First-principles data

isolated AlN(100) slab of 9 cation planes built from the B1 (Fm-3m) phase, clean surface by r2SCAN+rVV10 (remark: not checked against measurements) → mean bond distance from surface N to its 5 nearest-neighbor cations 2.02 Å, mean net Bader charge of surface N coordinated to 5 metal atoms -2.43 e